At the DFT (r2SCAN) level, monoclinic Ga₄SrO₇ (space group C2/c, #15) shows a density of 4.65 g/cm³, an energy above competing phases of 4 meV/atom and a cohesive energy of 5.06 eV/atom. At the DFT (r2SCAN) level, Sc2HfFe5Co (space group P-3m1) shows a density of 7.75 g/cm³, an energy above competing phases of 12 meV/atom, a cohesive energy of 4.96 eV/atom and a states at Fermi level of 0.42 per eV per atom. According to DFT (r2SCAN), monoclinic Zr₁₂Li₂₅CN₂₃ (space group Cm, #8) has a density of 4.35 g/cm³, an energy above competing phases of 27 meV/atom and a cohesive energy of 4.93 eV/atom. According to r2SCANh, SrBi12Sc10HfO36 (space group P1) has a density of 7.55 g/cm³ and an energy above competing phases of 43 meV/atom. At the r2SCAN+rVV10 level, tetragonal YSrS₂ (space group P4/nmm, #129) shows a density of 4.22 g/cm³, an energy above competing phases of 58 meV/atom, a cohesive energy of 5.45 eV/atom and a states at Fermi level of 0.27 per eV per atom. According to DFT (r2SCAN), AgScSnSe4 (space group Imma) has a density of 5.43 g/cm³, an energy above competing phases of 11 meV/atom, a cohesive energy of 3.80 eV/atom and a states at Fermi level of 0.02 per eV per atom. At the DFT (r2SCAN) level, tetragonal Al₃Cu (space group P4/mmm, #123) shows a density of 4.12 g/cm³, an energy above competing phases of 63 meV/atom, a cohesive energy of 3.77 eV/atom and a states at Fermi level of 0.29 per eV per atom. At the r2SCAN+U level, Ba4Mn4MoO3(PO4)(P2O7)3 (space group P1) shows a density of 4.27 g/cm³ and an energy above competing phases of 33 meV/atom.